With r²SCAN, we obtain for an ordered alloy with F on 1 of 8 N sites in TiN [Fm-3m] (neutral Ti8N7F cell of symmetry Fm-3m, in tension along [100], other stresses relaxed) an interatomic distance of the most elongated Ti-F neighbor pair at 0% strain in tension of 2.289 Å, an interatomic distance of the most elongated Ti-F neighbor pair at 1% strain in tension of 2.323 Å, an interatomic distance of the most elongated Ti-F neighbor pair at 2.5% strain in tension of 2.375 Å, an interatomic distance of the most elongated Ti-F neighbor pair at 5% strain in tension of 2.465 Å, an interatomic distance of the most elongated Ti-F neighbor pair at 7.5% strain in tension of 2.550 Å and an interatomic distance of the most elongated Ti-F neighbor pair at 10% strain in tension of 2.636 Å.